DFT results

Q: What does PET-OMAD-S (machine-learned potential) give for Al5P2As2Sb in Imm2, #44?
A: The lowest optical phonon at the zone centre (negative if imaginary) is 62.54 cm⁻¹, the mean lattice thermal conductivity at 300 K is 21.95 W/(m K) and the mean lattice thermal conductivity at 300 K with a single isotope of each element is 22.09 W/(m K).

Q: What does optB88-vdW give for MoSnSSe3 in P3m1, #156?
A: The lowest optical phonon at the zone centre (negative if imaginary) is 20.15 cm⁻¹.

Task: estimate the DFT-r2SCAN result for HfNb2O7 in Pa-3, #205 (at 4 GPa).
Answer: lowest optical phonon at the zone centre (negative if imaginary) -25.15 cm⁻¹, mean electronic relative permittivity 3.503, long-wavelength refractive index (mean over directions) 1.872 and birefringence (extraordinary less ordinary index) 0.000

Task: estimate the PET-OMat-S (machine-learned potential) result for Zr2TiCu in P4/mmm, #123.
Answer: lowest optical phonon at the zone centre (negative if imaginary) 117.6 cm⁻¹

Q: What does r2SCAN+D3(BJ) give for SrOBr in C2/m (at 1.5 GPa)?
A: The lowest optical phonon at the zone centre (negative if imaginary) is 71.66 cm⁻¹.

Task: estimate the WC result for PtS in P42/mmc.
Answer: lowest optical phonon at the zone centre (negative if imaginary) 105.4 cm⁻¹

Task: estimate the DFT-r2SCAN result for La2AgIn3 in P3m1, #156 (at 3 GPa).
Answer: lowest optical phonon at the zone centre (negative if imaginary) 79.65 cm⁻¹

Q: What does DFT-PBEsol give for Ti4TaCo3 in P4/mmm, #123 (-0.8% uniaxial strain along [110])?
A: The lowest optical phonon at the zone centre (negative if imaginary) is 67.43 cm⁻¹.

Q: What does DFT-HSE06 give for Mo5Ir in Cmmm, #65?
A: The lowest optical phonon at the zone centre (negative if imaginary) is 97.78 cm⁻¹.

Task: estimate the DFT-r2SCAN result for K4H2O2BrCl in Pm, #6.
Answer: lowest optical phonon at the zone centre (negative if imaginary) 55.49 cm⁻¹, mean electronic relative permittivity 2.336 and long-wavelength refractive index (mean over directions) 1.528

Task: estimate the DFT-PBEsol result for Ba2MgF6 in P-3m1, #164.
Answer: lowest optical phonon at the zone centre (negative if imaginary) -52.05 cm⁻¹, mean electronic relative permittivity 2.628, long-wavelength refractive index (mean over directions) 1.621 and birefringence (extraordinary less ordinary index) 0.009

Task: estimate the DFT-PBEsol result for Zr3Pd4As4 in I-42m.
Answer: lowest optical phonon at the zone centre (negative if imaginary) 88.71 cm⁻¹